DFT results

1. INaNiO6 (space group P312, trigonal), neutral O vacancy defect (v(O)), supercell size: 27 atoms: DD-RSH-CAM calculated largest energy gap near the Fermi level 1.854 eV, calculated energy gap between occupied and unoccupied states 1.854 eV
2. Br2FY, neutral Br vacancy defect (v(Br)) in a sheet, supercell size: 36 atoms: HSE12s calculated largest energy gap near the Fermi level 4.372 eV, calculated energy gap between occupied and unoccupied states 0.651 eV, net μ_spin per cell 1 μB, largest on-site spin moment 0.383 μB